First-principles data

At the PBEsol level, diffusion of the Ti vacancy along the Σ5 (001) twist grain boundary in rock-salt TiN (remark: not checked against measurements) shows an E_seg relative to the same defect in bulk TiN (negative = bound) of -0.89 eV.